First-principles data

HfMoCo5Zn2Sn (C2/m, #12); r2SCAN; maximum magnetic moment on an individual atom 1.33 μ_B; μ_0M_s 0.00 T; absolute spin polarisation at the Fermi level 0.00 %; energy by which FM order is favored over the best competing order -31.6 meV per magnetic atom
GeV4O8 (F-43m, #216); r2SCAN (remark: the magnetic order is undecided); maximum magnetic moment on an individual atom 1.30 μ_B; μ_0M_s 0.00 T
Cu6HfO8 (Fm-3m, #225); r²SCAN+U; net moment per magnetic atom from an unconstrained noncollinear calculation 0.00 μ_B
Mg2(CH2O2N)(BO3) (Ama2, #40), (0 1 1) surface plane; r²SCAN+rVV10; surface energy γ 0.77 J m-2
MgFeMoO4 (Imma); r²SCAN+U, by a search for non-collinear orders; net moment μ_net with unconstrained spin directions 3.29 μB per formula unit
Fe3Al (Fm-3m), (100) surface; r2SCAN; surface energy γ 2.19 J m-2
CuNb2Br2F12 (P-1, #2), (0 0 1) surface plane; r²SCAN+rVV10; surface energy γ 0.14 J m-2
CsRaLaMoO6 (F-43m, #216); HSE06; magnetization M 0.00 μB/atom